Q: What does r2SCAN+rVV10 give for Sn3Se2S4 in P-3m1?
A: The mass density is 4.85 g/cm³, the formation energy with respect to competing phases is 13 meV atom⁻¹ and the cohesive energy E_c is 3.61 eV/atom.

Q: What does hybrid DFT (HSE06) give for YAgS2 in I4_1md?
A: The calculated band gap E_g is 1.89 eV.

Q: What does r2SCAN+rVV10 give for KPd2Se3 in R-3m (remark: without LO-TO splitting)?
A: The highest phonon wavenumber at q = 0 (without LO–TO splitting) is 244 1/cm.

Task: estimate the DFT (r2SCAN) result for BN in F-43m.
Answer: mass density 3.50 g/cm³, formation energy with respect to competing phases 59 meV atom⁻¹ and cohesive energy E_c 6.81 eV/atom
Measurements on it find a density of 3.48 g/cm³ (cubic, theoretical full density) and a cohesive energy of 6.7 eV per atom (zincblende).

Task: estimate the DD-r2SCANH with spin-orbit coupling result for RuAs2O6 in P-31m.
Answer: calculated band gap E_g 2.01 eV

Q: What does r2SCAN, of the electrons alone, at long wavelengths give for BiB3O6 in Pca21?
A: The refraction index is 2.038 and the birefringence is 0.056.
Experiment gives BiB3O6 (C2) a refractive index of 1.7806 (at 589 nm, least principal value).

Q: What does DFT (r2SCAN) give for NbNi4Ga3 in Im-3m?
A: The E_f is -0.26 eV/atom.

Q: What does a learned potential, which relaxed it where DFT didn't give for Y2GaS2 in P4/nmm?
A: The MLIP equilibrium volume V_0 is 21.17 Å³/atom, the formation energy from geometry optimization with a machine learning interatomic potential alone is -1.815 eV/atom and the ML-potential energy above competing phases at the potential's own optimised structure is 92 meV atom⁻¹.

Q: What does DFT (r2SCAN) give for YbGaAl in P-3m1?
A: The net magnetic moment μ is 0.00 Bohr magnetons per atom.

Q: What does r2SCAN+rVV10 give for PbHfS3 in Pnma?
A: The m*_DOS,e is 1.62 m₀, the lightest principal electron mass is 0.28 m₀, the maximum directional electron effective mass is 8.17 m₀, the vertical energy gap from the conduction band edge to the next band up is 0.07 eV, the hole density-of-states effective mass is 1.49 m₀ and the minimum eigenvalue of the hole effective-mass tensor is 0.74 m₀.

Task: estimate the DFT (r2SCAN) result for ordered Mg0.5Cd0.5Se2C2N2 in P-1.
Answer: net magnetic moment μ 0.00 Bohr magnetons per atom

Q: What does DFT (r2SCAN) give for 6H-PbI2?
A: The high-frequency dielectric constant is 5.62.
Experiment gives PbI2 (2H, P-3m1) an electronic permittivity of 5.9 (along c).